First-principles data

According to r2SCAN+rVV10, the Siᵢ defect in stibnite antimony(III) sulfide [#62] has a silicon Bader net charge at a total defect charge of +4 of 2.71 e, a silicon Bader net charge at a total defect charge of +2 of 2.00 e and a silicon Bader net charge at a total defect charge of 0 of 1.94 e.